Simulation summary

Formula  Space group  System  Method  Remark  Isotropic ²⁹Si hyperfine coupling a [MHz]  Axial ²⁹Si hyperfine coupling b (A∥ = a + 2b) [MHz]
4H-SiC  -  B dopant on a C site, 4H polytype, charge 0, spin 1/2, on the quasi-cubic site of C, about C1 symmetry, nucleus: Si with 3 C at 1.89 to 1.90 Å and 1 B at 1.92 Å, 1.92 Å from the atom with the most spin, mean of 2 alike  r2SCAN on HSE06 geometries  the isotropic part lacks core polarization  21.0  0.54
Si-I  -  defect pair of a substitutional Zn atom and a Cu interstitial, charge 0, spin 1/2, about Cs symmetry, nucleus: Si with 4 Si at 2.36 to 2.37 Å, 2.36 Å from the atom with the most spin, mean of 2 alike  DD-PBE0 on HSE06 geometries  the isotropic part lacks core polarization  -5.10  -3.81
beta-Si3N4  -  defect pair of a C dopant on a N site and an O interstitial, charge 0, spin 1/2, on the N site with 3 Si at a mean 1.74 Å, about Cs symmetry, nucleus: Si with 4 N at 1.73 to 1.74 Å, 4.81 Å from the atom with the most spin, mean of 2 alike  hybrid DFT (HSE06)  the isotropic part lacks core polarization  -5.10  -0.59
α-quartz SiO2  P3221  Al on Si's site next to interstitial H, charge +1, spin 1/2, about C1 symmetry, nucleus: Si with 4 O at 1.59 to 1.67 Å, 1.67 Å from the atom with the most spin  r2SCAN on HSE06 geometries  HSE06, which gave the structure, may spread the hole too far; the isotropic part lacks core polarization  22.4  -0.24